Computed values

Q: What does r²SCAN molecular dynamics give for the recoil ejection of Si(CH3) from the surface of Si(111), with one CH3 on each top Si atom (kick along the outward normal to the group Si(CH3) as a whole, which has 3 Si-Si bonds to the surface and whose Si lies 2.30 Å below the highest atom, 1.15 nm² cell at 0 K, one trajectory after a recoil of 8.971 eV)?
A: The kinetic energy of the Si(CH3) along the normal (at 120.76 fs) is 0.60 eV and the kinetic energy of the Si(CH3) along the normal (at 152.26 fs) is 0.58 eV.